Calculated properties

Q: What does AM05 give for KSrAs [P4/nmm]?
A: The effective mass of electrons is 0.22 mₑ.

Task: estimate the DFT (PBEsol) result for K4Sn4As2SbP [Cm].
Answer: effective mass of electrons 0.12 mₑ

Task: estimate the hybrid DFT (HSE06) result for MgCdZn₄Se₆ [P3m1] ([11̄00] axis strained uniaxially by -2.25%).
Answer: effective mass of electrons 0.14 mₑ

Q: What does hybrid DFT (HSE06) give for Li₈TiSnO₈ [Amm2]?
A: The effective mass of electrons is 0.72 mₑ.

In the lab, unstrained Kr (solid, Fm-3m) shows an electron mass of 0.5 m_e (from Wannier series of methyl iodide impurity, impurity absorption spectra).
Q: What does r²SCAN+D3(BJ) give for Kr (krypton) [P6₃/mmc] ([11̄00] axis strained uniaxially by +2%)?
A: The effective mass of electrons is 0.47 mₑ.

Q: What does rev-vdW-DF2 give for C₆H₄ClNO [P2₁] ((100) biaxial strain, ε = -1%) (remark: doubtful)?
A: The effective mass of electrons is 3.47 mₑ.

Q: What does MS-PBEl give for AlPS₂Se₂ [P1]?
A: The effective mass of electrons is 0.95 mₑ.

Task: estimate the SCAN result for InAl₂P₃ [C2/m] (external pressure of 1 GPa) (remark: doubtful).
Answer: effective mass of electrons 0.24 mₑ